Calculated properties

At the DFT (LDA) level, carbon dioxide (CO2) (P4_2/mnm) shows a calculated band gap of 0.8 eV.
At the PW91 level, TiSiC2 (P6_3mc) shows a calculated band gap of 1.0 eV.